DFT results

Task: estimate the PBEsol result for the Ru-Ni-Ir-Al compound RuNiIrAl2 (#107).
Answer: electronic density of states near the Fermi level (within about 0.2 eV) 0.974 states/eV per atom

Q: What does optB86b-vdW give for NaSr2OsS6 (sodium strontium osmium sulfide) (#225) (at 3 GPa)?
A: The electronic density of states near the Fermi level (within about 0.2 eV) is 0.825 states/eV per atom.